DFT results

r²SCAN on HSE06 geometries predicts that a N_O-N_O pair in ZrSiO4 (I41/amd, No. 141) (charge -1, spin 1/2, about C1 symmetry) (remark: this charge is never the stable one) has a net spin on all the N atoms of 0.90 electrons, a net spin on all the O atoms of 0.10 electrons, a net spin on all the Si atoms of 0.01 electrons and a net spin on all the Zr atoms of -0.01 electrons.